[PBEsol on r2SCAN+rVV10 geometries] perovskite CaTiO3:In,F (1 In_Ti + 1 F_O per 8 f.u.), lowest-energy config. found, stress = 0, SG P1, pseudocubic a ≤ b ≤ c (remark: not checked against measurements): mean Z*aa(Ca) = 2.39 e, ⟨Z*bb⟩ of Ca = 2.42 e, average dynamical effective charge of calcium in the c direction = 2.51 e, mean Z*aa(Ti) = 6.48 e, ⟨Z*bb⟩ of Ti = 6.43 e, average dynamical effective charge of titanium in the c direction = 6.13 e